## Heusler Rh2MnGe(331) surface
r2SCAN results
work function: 4.37 eV

## Nb6WBi(110) surface (space group I4/mmm, #139)
r2SCAN results
work function: 3.94 eV